Simulation summary

formula & symmetry & system & theory & E_sol(Se_Ge) [eV] & ΔH_sol(Se on Ge site) at saturation [eV] & misfit volume of substitutional selenium on the germanium sublattice [Å³] & E_b(Se_Ge–vacancy) [eV] \\
\hline
orthorhombic NiGe & Pnma & dilute Se solute & r²SCAN & 0.30 & 0.75 & 3.5 & 0.49 \\